{"formula": "Sn2Ge3C5Si2", "sg": "#1", "xc": "HSE06", "remark": "doubtful: it includes the strain energy of another functional's geometry", "energy of mixing from SnGe4Si and SnC4Si in the Cm structure [meV/atom]": 98.68}